Calculated properties

r2SCAN+D3(BJ) run on C18H4Cl4As4S4 (space group P-1, triclinic), uniaxial strain ∥ [001]: -1.5% (remark: doubtful) finished: directionally averaged hole effective mass (harmonic mean) = 2.392 m0
r2SCAN run on Ti2TaCo (space group I4/mmm, tetragonal) finished: D(E) averaged from about 0.2 eV below to about 0.2 eV above EF = 0.856 states/eV per atom
SCAN run on BaAs (space group P63/mmc) (remark: doubtful: it includes the strain energy of another functional's geometry) finished: formation enthalpy = -1.16 eV per atom
PBEsol run on RuIr3 (space group Pm-3m) finished: Poisson's ratio (Hill) = 0.229, longitudinal sound velocity vl (polycrystalline) = 5.952 km/s, aggregate shear-wave velocity VS = 3.530 km/s, Debye temperature from elastic constants = 484.2 K
PET-OMat-S (machine-learned potential) run on Nb5Cd2 (space group I4/mmm, tetragonal) finished: formation enthalpy = 0.10 eV per atom
PET-MAD-S 1.6 (machine-learned potential) run on CdTiSeO6 (space group P-31c, trigonal) finished: bulk modulus B = 136 GPa
PBEsol run on MgSn4S5 (space group I4/m, tetragonal) (remark: doubtful: the cell is unstable against strain in DFT) finished: shear modulus (VRH average) = 21.28 GPa, Young's modulus E in the Hill approximation = 56.47 GPa, C11 = 117.0 GPa, C12 = 27.16 GPa, C13 = 16.82 GPa, C33 = 134.1 GPa
GAM run on ZnAt2 (space group P63mc, hexagonal) (remark: doubtful: it includes the strain energy of another functional's geometry) finished: formation enthalpy = -0.43 eV per atom